Q: What does r2SCAN give for NbTaGe3As in Cm?
A: The average Ge-site bond length (first coordination sphere) is 2.805 Å.